Calculated properties

Q: What does SevenNet-l3i5 (machine-learned potential) give for the neutral C interstitial ($\mathrm{C_{i}}$) in tetragonal LaZnRhGe$_2$ (No. 119) (pure-element reservoirs, 25-atom supercell)?
A: The E$_{form}$ is 2.27 eV.

Task: estimate the HSE06 result for neutral antisite Fe on the Co sublattice ($\mathrm{Fe_{Co}}$) (next to 2 Co, 2 Fe, 2 Mn and 6 Ni) in monoclinic MnFe$_2$Co$_3$Ni$_6$ (No. 10) (pure-element reservoirs, 24-atom supercell) (remark: doubtful: it includes the strain energy of another functional's geometry).
Answer: E$_{form}$ 0.41 eV

Q: What does PBEsol give for neutral antisite Tl on the Ca sublattice ($\mathrm{Tl_{Ca}}$) in cubic CaTl$_3$ (No. 221) (Ca-rich environment, 32 atoms per supercell)?
A: The E$_{form}$ is 1.80 eV.

Q: What does SevenNet-0 (machine-learned potential) give for a neutral N vacancy (site 1 of 2) in Al5N4As (Cm) (30-atom cell, from the pure elements)?
A: The E$_{form}$ is 4.18 eV.